Computed values

- aluminum at the coincidence interface of iridium (111) with silicon-terminated 3C-SiC(111), most favorable segregation site, 1 solute per 0.77 nm², supercell with 4:3 surface cells, rotation angle 30°, in-plane strains in SiC of 1.9% and 1.9%: r²SCAN (remark: an idealized interface, with no sites tried inside the SiC) nearest Ir neighbour distance from the Al solute 2.59 Å, nearest C neighbour distance from the Al solute 2.87 Å, nearest Si neighbour distance from the Al solute 3.01 Å, net Bader charge of the Al solute 2.25 e, atomic volume of the Al solute (Voronoi) 14.8 Å^3